{"formula": "LuMg₂As₂", "sg": "P3̄m1, #164", "case": "fixed Mg₂LaAs₂ cell", "xc": "SOGGA", "DOS within ~0.2 eV of E_F [states/eV per atom]": 0.424}
{"formula": "GaTiB", "sg": "P6̄m2, #187", "case": "(0001) biaxial strain, ε = -0.5%", "xc": "OFR2", "DOS within ~0.2 eV of E_F [states/eV per atom]": 0.156, "⟨v_F⟩ [10⁵ m/s]": 3.031, "E_strain [meV per atom]": 1.123, "mean biaxial stress (tension positive) [GPa]": -2.289}